DFT results

r2SCAN meta-GGA predicts that Gd2SnO5 (Pnma) has a density of 7.25 g/cm³ and a cohesive energy of 6.20 eV/atom. r2SCAN meta-GGA predicts that Tb3AuO6 (P-1, #2) has a density of 9.32 g/cm³ and an energy above competing phases of -15 meV/atom. r2SCAN meta-GGA predicts that CuIn2Se3I (Cm) has a density of 5.37 g/cm³, an energy above competing phases of 26 meV/atom and a cohesive energy of 3.09 eV/atom. r2SCAN meta-GGA predicts that Zr10C9 (C2/c, #15) has a density of 6.46 g/cm³, an energy above competing phases of 0 meV/atom, a cohesive energy of 7.59 eV/atom and a states at Fermi level of 0.22 per eV per atom. r2SCAN meta-GGA gives Mg32Pt16CuSn15 (Fmm2, #42) a density of 7.69 g/cm³, an energy above competing phases of 16 meV/atom, a cohesive energy of 3.70 eV/atom and a states at Fermi level of 0.16 per eV per atom. r2SCAN meta-GGA gives Mg4GeSi (R-3m, #166) a density of 2.58 g/cm³, an energy above competing phases of 1 meV/atom and a cohesive energy of 2.85 eV/atom. r2SCAN meta-GGA gives MnIr2 (Cm, #8) a density of 17.36 g/cm³, an energy above competing phases of 46 meV/atom, a cohesive energy of 6.09 eV/atom and a states at Fermi level of 0.64 per eV per atom. GGA-PBEsol predicts that HfZr2N3 (P-3m1) has a density of 9.56 g/cm³, an energy above competing phases of 20 meV/atom and a states at Fermi level of 0.31 per eV per atom. r2SCAN meta-GGA gives MgTi (P4/nmm) a density of 3.06 g/cm³, an energy above competing phases of 57 meV/atom, a cohesive energy of 3.14 eV/atom and a states at Fermi level of 0.50 per eV per atom. r2SCAN meta-GGA gives BaDy2Te4 (Pnma, #62) a density of 6.45 g/cm³ and an energy above competing phases of -32 meV/atom. r2SCAN meta-GGA predicts that TiNiRh2 (P4/mmm) (no spin) has a density of 9.87 g/cm³, a cohesive energy of 5.66 eV/atom and a states at Fermi level of 0.806 per eV per atom. r2SCAN meta-GGA gives Cu2B2Se3S (C2, #5) a density of 5.37 g/cm³, an energy above competing phases of 43 meV/atom and a cohesive energy of 4.08 eV/atom. r2SCAN meta-GGA gives MnGaGe (Immm) a density of 6.67 g/cm³, an energy above competing phases of 211 meV/atom, a cohesive energy of 3.26 eV/atom and a states at Fermi level of 0.36 per eV per atom. r2SCAN meta-GGA predicts that Y5Al2O2 (Imma, #74) has a density of 4.29 g/cm³, an energy above competing phases of 99 meV/atom, a cohesive energy of 5.28 eV/atom and a states at Fermi level of 0.47 per eV per atom. r2SCAN meta-GGA gives Ca2Ga2GeO7 (Cmm2, #35) a density of 4.12 g/cm³, an energy above competing phases of 42 meV/atom and a cohesive energy of 5.24 eV/atom. r2SCAN+rVV10 gives MgMnTe2 (P-4m2) a density of 4.32 g/cm³, an energy above competing phases of 19 meV/atom and a cohesive energy of 3.35 eV/atom. r2SCAN meta-GGA predicts that ScRhAl (I4mm, #107) has a density of 5.85 g/cm³, a cohesive energy of 5.21 eV/atom and a states at Fermi level of 0.56 per eV per atom. r2SCAN meta-GGA gives Hf2NbC2 (C2/c) a density of 10.94 g/cm³, an energy above competing phases of 79 meV/atom, a cohesive energy of 7.68 eV/atom and a states at Fermi level of 0.36 per eV per atom. r2SCAN+U predicts that La4Co3O9 (Pnma, #62) has a density of 6.57 g/cm³ and an energy above competing phases of 20 meV/atom. r2SCAN meta-GGA gives Nb16Be24Si8Br (P1, #1) (NSP calculation) a density of 5.49 g/cm³, a cohesive energy of 5.04 eV/atom and a states at Fermi level of 0.259 per eV per atom. r2SCAN meta-GGA predicts that Li4RhIn (P21/m, #11) has a density of 4.40 g/cm³, an energy above competing phases of 29 meV/atom, a cohesive energy of 2.61 eV/atom and a states at Fermi level of 0.39 per eV per atom. When Al2Te3 (hexagonal, P63mc) is measured, the density is 4.5 g/cm³. When Al2Te3 (phase not stated) is measured, the cohesive energy is 3.36 eV per atom (heats of formation). r2SCAN+rVV10 predicts that aluminum telluride (Al2Te3) (Cc, #9) has a density of 4.57 g/cm³, an energy above competing phases of -19 meV/atom and a cohesive energy of 3.53 eV/atom. Experiment gives PbCu2SiS4 (α, trigonal) a density of 5.0664 g/cm³ (calculated from X-ray cell). r2SCAN meta-GGA predicts that PbCu2SiS4 (P3221) has a density of 5.09 g/cm³, an energy above competing phases of 17 meV/atom and a cohesive energy of 3.97 eV/atom. r2SCAN meta-GGA gives Sc2TaN3 (Pnma, #62) a density of 7.95 g/cm³, an energy above competing phases of 85 meV/atom, a cohesive energy of 6.95 eV/atom and a states at Fermi level of 0.25 per eV per atom.